At the evGW0 from r2SCAN level, K3As [P63/mmc] shows a least direct gap by evGW0 of 1.11 eV.